* CuMg4As3 [P-6m2], at 4 GPa: PBEsol a 4.513 Å, unit-cell edge length c 8.545 Å, crystal density 4.248 g/cm3, mean nearest-neighbor separation 2.638 Å, shortest center-to-vertex distance in the As coordination polyhedron 2.531 Å, longest As–X distance (X = first-shell neighbor) 2.607 Å
* ordered WS1.5Se0.5 [P3m1, no. 156], +1% (0001) biaxial strain: PBE+D3(BJ) (remark: without LO-TO splitting) maximum zone-center phonon frequency (no LO-TO splitting) 425 cm⁻¹